Formula, Space group, Case, Method, Remark, Result
Pt4SSe7, P3m1, "neutral Li interstitial, 36-atom cell, from the pure elements", BEEF-vdW, doubtful: it includes the strain energy of another functional's geometry, energy of formation -0.82 eV
rhombohedral CoAuSn6, R-3, "Pt_Au, site fraction 1/4", SOGGA11, doubtful: it includes the strain energy of another functional's geometry, energy of substitution -0.56 eV